DFT results

Formula, Symmetry, System, Functional, Frequency at 50% cumulative lattice thermal conductivity [1/cm], Frequency at 90% cumulative lattice thermal conductivity [1/cm]
La6IrO12, R-3, at 600 K, r2SCAN, 53, 134
Mg2HgTe3, "Cc, no. 9", at T = 300 K, r2SCAN+rVV10, 18, 72
SrRu3O9, "P2_1/m, no. 11", at T = 600 K, r2SCAN, 72, 202
MnAuO3, "P2_1/m, no. 11", at T = 300 K, r2SCAN+U, 63, 194
NaAlP2S6, Fdd2, at 600 K, r2SCAN, 41, 97
Al2Se3, "Cc, no. 9", at T = 600 K, r2SCAN+rVV10, 42, 103
MnFe4SiB2, "I4/mcm, no. 140", at T = 600 K, r2SCAN, 106, 227
AgAlGeTe4, "I-4, no. 82", at T = 300 K, r2SCAN+rVV10, 28, 51
Ba12FeSi3S20, "Pm, no. 6", at T = 300 K, r2SCAN+rVV10, 32, 54
Nd3AgSiSe7, "P6_3, no. 173", at T = 300 K, r2SCAN+rVV10, 37, 81
chalcopyrite In0.5Ga0.5As, -, at T = 300 K, r2SCAN+rVV10, 39, 102
BaCaCdSb2, "Cmc2_1, no. 36", at T = 300 K, r2SCAN+rVV10, 36, 98
Mg3Ti2O7, Cmc21, at 600 K, r2SCAN, 82, 337
SrVO3, P-1, at 300 K, r2SCAN+U, 63, 497
AcCl3, "P6_3/m, no. 176", at T = 600 K, r2SCAN+rVV10, 38, 86
Sr2Hf3S8, "C2/m, no. 12", at T = 600 K, r2SCAN+rVV10, 34, 104
SrMgO2, "Pnma, no. 62", at T = 600 K, r2SCAN, 88, 375
Ag2TiTeO6, "R3, no. 146", at T = 300 K, r2SCAN, 44, 307
Sr3Mn2O6, "R-3c, no. 167", at T = 300 K, r2SCAN+U, 68, 201
Ti3B4, "Immm, no. 71", at T = 300 K, r2SCAN, 134, 232
CaBe(PO4)F, P21/c, at 300 K, r2SCAN, 81, 278
double perovskite Ba2MnWO6, "Fm-3m, no. 225", at T = 300 K, r2SCAN+U, 77, 318
Y6RhO12, "R-3, no. 148", at T = 300 K, r2SCAN, 61, 158
Cs2Pb2O3, "I2_13, no. 199", at T = 300 K, r2SCAN+rVV10, 20, 51